First-principles data

[r2SCAN+D3(BJ)] C₈H₁₂O₄ (P1̄), at 4 gigapascals: lowest Γ-point phonon frequency excluding acoustic modes (imaginary reported as negative) = 98.98 1/cm
[r2SCAN-L] AgZrNO (P4/mmm), at 10 GPa: theoretical band-gap energy = 0.00 eV
[WC] ordered Ge₁.₅Si₁.₅C (Pmm2), [001] axis strained uniaxially by -3.6%: electronic density of states near the Fermi level (within about 0.2 eV) = 0.036 states/eV per atom
[DFT (PBEsol)] N₇Ru₃Ti₂Zr₂ (R3m): volumetric mass density = 7.984 g/cc, mean NN distance = 2.126 angstrom, a = 3.168 angstrom, cell length c = 48.78 angstrom, Ru-site bond length averaged over the 6 nearest neighbours = 2.123 angstrom
[r2SCAN0] Al₂BN₄Sc (P2/m): theoretical lowest direct bandgap = 4.091 eV
[HSE06+D3] CCuNO (P2₁/m), (001) biaxial strain, ε∥ = +1.5%, ε⊥ = 0: electron band mass = 2.76 m₀
[r2SCAN+rVV10] Pt₂Se₆Ti (C2/m): volume per atom = 22.1 Å^3/atom
[HSE06 hybrid DFT] ordered Sn₀.₅Ge₀.₅Se₀.₅Te₀.₅ (R3m): theoretical band-gap energy = 0.64 eV
[HSE06 hybrid DFT] Mn₄P₃ (C2/m), at 3 gigapascals: electronic density of states near the Fermi level (within about 0.4 eV) = 0.343 states/eV per atom, spin polarisation of the electronic states near the Fermi level = -25.58 %, maximum site-projected spin moment = 3.602 μB
[r2SCAN+D3(BJ)] AuCaGa₆ (P4/mmm), at 20 gigapascals: electronic density of states near the Fermi level (within about 0.2 eV) = 0.120 states/eV per atom
[DFT (PBEsol)] ordered LiGaSe₁.₅Te₀.₅ (C2), in the unit cell of Li₂Ga₂S₃Te: shear modulus (VRH average) = 13.90 GPa, E_Hill = 38.61 GPa, Poisson's ratio (Voigt–Reuss–Hill average) = 0.389, longitudinal wave velocity of the polycrystalline aggregate = 3.939 km s⁻¹, S-wave velocity of the polycrystalline material = 1.677 km s⁻¹
[EAM (force field)] Co₉FePd₂ (P3m1), in the unit cell of FeCo₉Ni₂: second-order elastic constant C44 = 59.59 GPa, Poisson's ratio (Voigt–Reuss–Hill average) = 0.369, longitudinal wave velocity of the polycrystalline aggregate = 5.756 km s⁻¹, S-wave velocity of the polycrystalline material = 2.623 km s⁻¹, Debye temperature (elastic) = 394.4 K
[r2SCAN meta-GGA] Co₃FeIn₄Ti₈ (P1), at 12 gigapascals: theoretical band-gap energy = 0.00 eV
[rMS-RPBEl] Sc3RhCo2 (I4/mmm), I4/mmm order with 67% unlike pairs (remark: doubtful: it includes the strain energy of another functional's geometry): total energy with respect to the P4/mmm-ordered phase = -10.71 meV per atom
[HSE06 hybrid DFT] AgInTeSe (Pc), P1 order with 50% unlike pairs: E_form = -0.47 eV per atom
[optPBE-vdW] Cd₂MgSe₅Sn₂ (R3m), R3m ordered phase, 30% dissimilar pairs (remark: doubtful: it includes the strain energy of another functional's geometry): E − E(R3m order, 20% unlike pairs) = 1.111 meV per atom
[DFT (PBEsol)] AuCuInNi (P4₂22): E_form = -0.09 eV per atom
[DFT (PBEsol)] Cu₂S₂Se₂TiZn (C2): volume per atom = 19.8 Å^3/atom
[DFT (PBEsol)] Co₁₇La₂ (R3̄m): volumetric mass density = 8.912 g/cc, mean NN distance = 2.418 angstrom, a = 8.288 angstrom, cell length c = 12.03 angstrom, mean distance between the Co site and its first-shell neighbors = 2.476 angstrom
[MS1] tantalum diphosphide (TaP₂) (P6/mmm): volume per atom = 14.5 Å^3/atom
[SevenNet-0 (machine-learned potential)] BaMoSe₃W₂ (P2₁/m): E_form = -0.80 eV per atom
[HSE06+D3] NbO₅V (P4/nmm): theoretical lowest direct bandgap = 2.990 eV, median optical transition energy = 8.212 eV
[HISS] CsVCl6 (R-3m) (remark: without LO-TO splitting): highest-frequency Γ mode without LO–TO splitting = 373 1/cm
[CHGNet 0.3.0 (machine-learned potential)] elemental ruthenium (Ru), (0001) biaxial strain, ε∥ = +1.6%, ε⊥ = 0: lowest Γ-point phonon frequency excluding acoustic modes (imaginary reported as negative) = 115.0 1/cm